Nb2MoPt (space group Fm-3m) by DFT-r2SCAN => ΔHf -0.24 eV per atom
rhombohedral Al1 As1 S1 Zn1 (space group R3m), +3% isotropic strain within the (10-10) plane by PET-MAD-S 1.6 (machine-learned potential) => energy relative to the unstrained structure 15.58 meV/atom, average in-plane stress (tensile positive) 3.804 GPa
B2Al4N3As3 (space group P3m1) by DFT-r2SCAN => theoretical density 3.931 g/cm³, ⟨dNN⟩ 1.930 Å, lattice parameter a 2.958 Å, lattice parameter c 22.09 Å, B-site bond distance averaged over the first neighbor shell 1.705 Å
Ta2PtAl3 (space group R-3m) by r2SCAN+SOC => density of states within about 0.2 eV of the Fermi energy 0.427 states/eV per atom
La2Cu2SbP (space group P-6m2), on the lattice of La2Pt2SbP by DFT-r2SCAN => ρ × λ parallel to the c axis 24.77 10⁻¹⁶ Ω m²
cubic Co1 N1 Sc3 (space group Pm-3m) by PET-OMat-S (machine-learned potential) => Voigt–Reuss–Hill shear modulus 49.84 GPa, E_Hill 128.9 GPa, c11 163.6 GPa, c12 74.50 GPa, c44 53.73 GPa, isotropic Poisson ratio (VRH) 0.294
Sc2InBN4 (space group R3m) by DFT-PBEsol => hole effective mass (harmonic mean over directions) 0.579 m_e
rhombohedral Pd1 Pt2 Sb2 (space group R-3m), +2% uniaxial strain parallel to [1-100] by DFT-r2SCAN (remark: without LO-TO splitting) => highest phonon wavenumber at q = 0 (without LO–TO splitting) 180 cm^-1